{"compound": "CoGa2Al", "space_group": "Cmcm", "method": "r²SCAN", "max. atomic moment [μ_B]": 0.65, "magnetization [T]": 0.00, "magnitude of the spin polarisation of the Fermi-level density of states [%]": 0.00, "magnetic energy difference ΔE = E_other − E_FM (lowest-energy other order) [meV per magnetic atom]": -9}
{"compound": "Cu2FeF6", "space_group": "P-1, triclinic", "method": "r2SCAN+U", "max. atomic moment [μ_B]": 3.47, "magnetic energy difference ΔE = E_other − E_FM (lowest-energy other order) [meV per magnetic atom]": -14}
{"compound": "RbNaHfTeO6", "space_group": "F-43m, cubic", "method": "r2SCAN+rVV10", "modulus of elasticity in shear [GPa]": 117, "Young's modulus of elasticity [GPa]": 289}
{"compound": "Ag2ZrGa", "space_group": "I4/mmm, tetragonal", "method": "r²SCAN", "calculated density [g/cm^3]": 8.66, "signed distance to the hull of all other phases (positive above) [meV/atom]": 244, "cohesive energy of the solid [eV per atom]": 3.69, "density of states at the Fermi level [per eV per atom]": 0.54}